First-principles data

Compound & Symmetry & Case & Functional & Remark & Result \\
\hline
amorphous ZrO2 on amorphous SiO2 & - & Zr atom (bonded to 6 O at 1.97 to 2.82 Å; 5.2 Å into the amorphous ZrO2 from the interface) in a stack & PBEsol ΔSCF on HSE06 geometries & atoms' shifts narrowly missed their lab check; one small model of the interface & Zr 3d core-electron binding energy shift (ΔCEBE), with the a-ZrO$_{2}$ interior average set to zero -0.27 eV; initial-state Zr 3d CLS (vs. a-ZrO$_{2}$ interior average) -0.35 eV; total minus initial-state Zr 3d core-level shift (both relative to the mean line inside the amorphous ZrO$_{2}$) 0.08 eV \\
SiHF$_{3}$* dissociation to SiF$_{3}$* + H* at the (211) surface of iridium & - & - & RPBE//rev-vdW-DF2 & not checked against measurements & energy of reaction with all species adsorbed separately -1.65 eV \\
the reaction Ru(C2H5)(CO)2* → Ru(CO)2* + C2H5* on Ru(10-15) & - & - & r2SCAN+rVV10//rev-vdW-DF2 & the same calculation in rev-vdW-DF2 missed its lab check & energy barrier for the surface reaction from the adsorbed initial state 0.28 eV \\
the gas-phase dissociative ionization e⁻ + Ni(CO)3(NMe3) → Ni(CO)2(NMe3) + CO⁺ + 2 e⁻ & - & - & ωB97M-V//ωB97X-D3(BJ) & not checked against measurements & thermodynamic threshold (T = 0 K) 15.20 eV \\
alpha-quartz SiO$_{2}$ & P3$_{2}$21 & tin-vacancy pair ($\mathrm{Sn_{Si}}$–$\mathrm{V_{O}}$), net magnetization 1 μB (q = +1), 0 μB (q = 0) & r2SCAN meta-GGA & one charge is never the lowest (negative U); from an extrapolated curve; such values missed their lab check & relaxation energy in charge state +1, from the equilibrium geometry of charge state 0 1.77 eV \\
the asymmetric 59° grain boundary (-3 1 7)/(0 0 -1) in MnP-type NiSi & - & - & r2SCAN meta-GGA & a lower structure may exist & excess volume divided by interface area, δV 0.15 Å; minimum Si–Si separation 2.39 Å; shortest silicon-nickel distance 2.19 Å; minimum Ni–Ni separation 2.40 Å \\
HF on the unpassivated, Ti-terminated (111) surface of TiN & - & molecular adsorbate, areal density 1.08 nm⁻² & RPBE & the slab's magnetism is unchecked; at best metastable, as a reacted form is lower in r2SCAN+rVV10 & shortest F_ads–Ti_surf bond distance 2.34 Å \\
the gas-phase silylation RuCp2 + SiH4 → Ru(SiH3)Cp + CpH & - & - & ωB97X-D3(BJ) & - & reacting Ru-C bond length in reactant 1 2.17 Å; Mayer bond order of the reacting Ru-C bond in the first reactant 2.44; Hirshfeld charge q_Ru in reactant 1 0.30 e; reacting H-Si bond distance in reactant 2 1.48 Å; H-Si Mayer BO (reacting bond, reactant 2) 0.96 \\
4H-SiC & - & indium on the silicon site ($\mathrm{In_{Si}}$), 4H phase, defect on the Si h site, charge state -1, without free-carrier scattering, orientationally averaged & HSE06 (partly with r2SCAN force constants) + T-matrix and Boltzmann transport & the same calculation in r2SCAN missed its lab check on dopants that give free carriers; the defect's scattering is probably a little low; from a small supercell, whose images affect the defect strongly & κ$_{L}$ at 300 K with 1 × 10¹⁷ defects/cm³ 465 W/mK; lattice thermal conductivity κ$_{L}$ (300 K, 1e18 defects/cm³) 427 W/mK; lattice heat conductivity for 1 × 10¹⁹ defects per cubic centimeter at 300 K 328 W/mK; k$_{ph}$ (300 K, defect conc. 1e20 cm⁻³) 174 W/mK \\
aqueous equilibrium [Ce(H2O)9]⁴⁺ + Cl⁻ ⇌ [CeCl(H2O)7]³⁺ + 2 H2O & - & - & r2SCAN-D4/SMD//B3LYP-D4 with 12 explicit outer waters & the same calculation in ωB97M-V/SMD missed its lab check; the method's mean absolute error on like measurements is 1.9 log units & log K for binding at 25 °C 0.9 \\
clean Co(0001) surface & - & reaction Mo(C6H6)2 → Mo(C6H6)* + C6H6*, 0.84 nm² supercell & r2SCAN+rVV10 & this method missed its lab check on barriers; a higher saddle may lie on the way; a structure isn't fully relaxed; crowded by its periodic images; the saddle covers only part of the step & apparent activation energy relative to the separated reactants -1.38 eV \\
B–In pair (neutral atoms, isolated) & - & collision: head-on, energy: CM frame, electronic state: lowest found & scalar-relativistic r2SCAN & not checked against measurements & classical turning point at 1 eV 1.652 Å; classical turning point at 3 eV 1.547 Å; classical turning point at 10 eV 1.342 Å; classical turning point at 30 eV 1.092 Å; classical turning point at 100 eV 0.820 Å; classical turning point at 300 eV 0.608 Å \\
ScAl & Pm-3m & interstitial fluorine ($\mathrm{F_{i}}$), in equilibrium with HF and H$_{2}$ at 1 bar each, compound phases excluded & PBEsol on rescaled r2SCAN geometries & not checked against measurements & log₁₀ solubility of F (F/host atomic ratio) at 400 °C -2.4; log₁₀ solubility of F (F/host atomic ratio) at 800 °C -2.8 \\
gas-phase dissociative ionization e⁻ + Hf(NMe2)(OEt) → Hf(NMe2)⁺ + OEt + 2 e⁻ & - & - & ωB97M-V//ωB97X-D3(BJ) & not checked against measurements; a structure keeps a stray imaginary mode & thermodynamic threshold (T = 0 K) 10.97 eV \\
HfO$_{2}$:Zr in the polar orthorhombic phase at 25% cation substitution, the dopants filling adjacent (100) cation planes in turn & - & σ = 0, Hf$_{24}$Zr$_{8}$O$_{64}$ cell, lowest unconstrained +P → −P path found for 32 f.u. & r2SCAN meta-GGA & not checked against measurements & ferroelectric switching barrier 61.8 meV per formula unit \\
K–Re pair (neutral atoms, isolated) & - & ΔE = E$_{pair}$ − ΣE_atom, lowest electronic state identified & scalar-relativistic PBE0 & not checked against measurements; lacks spin-orbit coupling, which matters here & interaction energy at a separation of 2.8 Å -0.108 eV \\
low-density non-crystalline InGaZnO$_{4}$ (mass density 5.53 g/cm³) & - & Ga atom (bonded to 4 O; 3.90 Å from the defect) at an O vacancy holding one H (charge -1; as H on metal; the missing O was bonded to 2 In and 1 Zn; nearest metals Zn at 1.7 Å, In at 1.7 Å, In at 2.3 Å, Zn at 3.2 Å and In at 3.3 Å) & LAK on r2SCAN geometries & such values missed their lab check; a learned potential made the glass; metals trap two of the electrons, and in HSE06 such forms are almost never as stable as charge +1 & ⁷¹Ga NMR quadrupolar coupling parameter C_Q -14.4 MHz \\
surface-bound NO on the mixed Al/Co-terminated (110) plane of CoAl & - & surface cell area 0.91 nm² & RPBE//rev-vdW-DF2 & not checked against measurements & E$_{ads}$ per adsorbate at 1.1 nm⁻² (average, negative = bound) -2.07 eV; E$_{ads}$ per adsorbate at 4.4 nm⁻² (average, negative = bound) -2.12 eV; E$_{ads}$ per adsorbate at 6.6 nm⁻² (average, negative = bound) -1.76 eV; E$_{ads}$ per adsorbate at 8.8 nm⁻² (average, negative = bound) -1.72 eV; E$_{ads}$ per adsorbate at 9.9 nm⁻² (average, negative = bound) -1.55 eV; E$_{ads}$ per adsorbate at 13.2 nm⁻² (average, negative = bound) -1.30 eV \\
ceria (CeO2) & Fm-3m & interstitial Na & HSE06 hybrid DFT & this charge state isn't settled & nearest-neighbour distance d$_{NN}$ of Na (neighbour: O), charge +1 2.35 Å; nearest-neighbour distance d$_{NN}$ of Na (neighbour: O), charge 0 2.37 Å \\
HCHO on Pt(111) & - & - & r2SCAN+rVV10//rev-vdW-DF2 & the same calculation in rev-vdW-DF2 missed its lab check on binding energies & ΔG$_{ads}$ (harmonic approximation, 200 °C, 10 Pa) 0.29 eV; ΔG$_{ads}$ (harmonic approximation, 300 °C, 10 Pa) 0.55 eV; ΔG$_{ads}$ (harmonic approximation, 400 °C, 10 Pa) 0.81 eV \\
vitreous Si$_{3}$N$_{4}$ & - & reaction Si-N + H2 → Si-H + H-N of one molecule with one Si-N bond, averaged over 3 representative bonds & rev-vdW-DF2 on r2SCAN+rVV10 geometries & barely checked against measurements; a learned potential made the glass; probably about 0.2 eV too low, to judge by coupled cluster on molecules; many such bonds gave no path; at some sites the attacked bond doesn't fully break & ΔE‡ (relative to the separated gas molecule and glass) 2.33 eV; transition-state energy above the molecule's lowest state beside the bond 1.35 eV \\
gaseous InH2(NMe2) & - & name: (dimethylamido)dihydridoindium & binary-encounter-Bethe (BEB) theory on Hartree-Fock orbitals with an ωB97M-V threshold & not checked against measurements & total ionisation cross section σ$_{ion}$ for 50 eV electrons 12.1 Å²; total ionisation cross section σ$_{ion}$ for 70 eV electrons 12.9 Å²; total ionisation cross section σ$_{ion}$ for 100 eV electrons 12.6 Å²; total ionisation cross section σ$_{ion}$ for 200 eV electrons 10.1 Å²; total ionisation cross section σ$_{ion}$ for 500 eV electrons 6.08 Å²; total ionisation cross section σ$_{ion}$ for 1000 eV electrons 3.74 Å² \\
amorphous Ga-Zn-O with Ga:Zn = 1:1 & - & Ga atom (neighbours O at 1.81, 1.83, 1.85 and 1.86 Å; nearest metal Zn at 3.05 Å; 4.11 Å from the defect) at an O vacancy (charge +1; the missing O was bonded to 2 Ga and 1 Zn; nearest metals Ga at 1.9 Å, Zn at 2.2 Å, Ga at 2.9 Å, Ga at 3.0 Å and Ga at 3.6 Å) & r2SCAN meta-GGA & not checked against measurements; a learned potential made the glass; this method's Ga and In couplings were 30 to 70% too small in two measured radicals; the isotropic part lacks core polarization; this form is never the stable one in HSE06 & isotropic average Tr(A)/3 of the ⁶⁹Ga hyperfine tensor -24.4 MHz; smallest-magnitude principal value of the ⁶⁹Ga hyperfine tensor -23.3 MHz; intermediate-magnitude principal value of the ⁶⁹Ga hyperfine tensor -24.6 MHz; largest-magnitude ⁶⁹Ga A-tensor principal component -25.2 MHz \\
a-In–Ga–Zn–O with cation ratio In:Ga:Zn = 2:2:1 & - & Zn atom (bonded to 4 O; 3.41 Å from the defect) at interstitial H (charge +1; as a hydroxyl; nearest metals Ga at 2.4 Å, In at 2.5 Å, Ga at 2.7 Å, Ga at 2.8 Å and In at 3.2 Å) & HSE06 on r2SCAN geometries & such values missed their lab check; a learned potential made the glass & nuclear quadrupole coupling constant C_Q of ⁶⁷Zn 23.0 MHz \\
the reaction HCl* → Cl* + H* on Rh(111) precovered with 4.0 Cl per nm² & - & 1.01 nm² cell & harmonic transition-state theory on rev-vdW-DF2 & this method missed its lab check on clean surfaces' barriers; the saddle is mainly another motion than the bond's breaking & 300 °C reverse rate constant per site at unit coverages, log10(k/s⁻¹) 5.3 \\
monoclinic HfO$_{2}$ & - & hydrogen-hydrogen pair ($\mathrm{H_{i}}$–$\mathrm{H_{i}}$), charge +1, spin 1/2, about C1 symmetry, nucleus: Hf with 7 O at 2.03 to 2.28 Å, 3.55 Å from the atom with the most spin & DD-PBE0 on HSE06 geometries & hardly checked against measurements for such a metal; this charge is never the stable one; the orbital term is left out, and may be large; the isotropic part lacks core polarization & ¹⁷⁷Hf isotropic hyperfine parameter a$_{iso}$ 12.0 MHz; axial hyperfine constant b of hafnium-177 with A∥ = a + 2b -0.39 MHz \\
lone Hf atom on a one-layer-thick, defect-free h-BN membrane without a substrate & - & saddle-point geometry for through-sheet diffusion & r2SCAN+rVV10 & - & distance of the atom from the monolayer mid-plane 1.29 Å; Bader charge of Hf 1.87 e; Hirshfeld-partitioned spin magnetization on Hf 0.79 Bohr magnetons; total magnetic moment 2 Bohr magnetons; distance of closest approach between Hf and N atoms 1.99 Å; distance of closest approach between Hf and B atoms 2.28 Å \\
hexagonal ZnO (P63mc) with Al substituting for 2.78% of the Zn atoms (1.2×10²¹ cm⁻³) & - & periodically doped with neutral impurities, r2SCAN cell parameters from before doping, excluding SOC & TASK on r2SCAN geometries & the same calculation in HSE06 missed its lab check & E$_{F}$ − E$_{V}$ 3.155 eV; upward shift of the absorption onset energy 1.228 eV; optical effective mass of electrons m*$_{opt}$ 0.462 m₀; unscreened plasma frequency 1.87 eV \\
Ir$_{65}$C$_{35}$ in amorphous form & - & quenched from the melt & DFT (PBEsol) & some light atoms bonded to each other; a learned potential made the glass & typical nearest-neighbor distance r$_{NN}$ among C atoms 2.78 Å; C-to-closest-Ir separation (typ.) 1.97 Å; typical nearest-neighbor distance r$_{NN}$ among Ir atoms 2.63 Å \\
a-In–Ga–Zn–O with cation ratio In:Ga:Zn = 1:1:2 & - & O atom (bonded to 1 In, 1 Ga and 2 Zn; to 1 In, 1 Ga and 1 Zn without the defect; 3.31 Å from the defect) at an O vacancy (charge +2; the missing O was bonded to 2 Ga and 1 Zn; nearest metals Ga at 2.1 Å, Zn at 2.4 Å, Zn at 3.1 Å, Ga at 3.2 Å and Zn at 3.5 Å) & HSE06 on r2SCAN geometries & such values missed their lab check; a learned potential made the glass & oxygen-17 quadrupolar coupling C_Q 4.24 MHz \\
the reaction CH3C(CH2)(CH3)NH2* → CH3C(CH)(CH3)NH2* + H* on Ni(111) & - & - & harmonic transition-state theory on RPBE//rev-vdW-DF2 & - & log10(k$_{1}$/s⁻¹), forward step, T = 200 °C 9.0; log10(k$_{1}$/s⁻¹), forward step, T = 300 °C 9.8; log10(k$_{1}$/s⁻¹), forward step, T = 400 °C 10.3; 300 °C reverse rate constant per site at unit coverages, log10(k/s⁻¹) 7.5 \\
Al$_{5}$Mo & R-3c & aluminum vacancy ($\mathrm{V_{Al}}$) & r2SCAN meta-GGA & this method missed its lab check on diffusion in compounds & E$_{m}$ in the basal plane 0.52 eV; sum of defect formation energy and basal-plane migration barrier, stoichiometric crystal at 300 °C 1.45 eV; migration energy along the c axis 0.76 eV; activation energy for diffusion along c (formation + migration), stoichiometric crystal at 300 °C 1.69 eV \\